Simulation summary

Within optB88-vdW//rev-vdW-DF2, *CH<sub>2</sub>CHCHCH<sub>2</sub> + *O → *CH<sub>2</sub>CHCHCH + *OH on Ru(10-11) (remark: the same calculation in rev-vdW-DF2 missed its lab check) is found to have an activation barrier from the separately adsorbed reactants of 1.32 eV. the reaction Mo(CH<sub>2</sub>CHCHCH<sub>2</sub>)* + O* → Mo* + CH<sub>2</sub>CHCH(CH<sub>2</sub>)O* on Mo(110) was studied in optB88-vdW//rev-vdW-DF2 (remark: the same calculation in rev-vdW-DF2 missed its lab check; the path may rise further; a much lower path may exist; only an estimate, as no saddle converged), where its activation barrier from the separately adsorbed reactants equals 2.96 eV.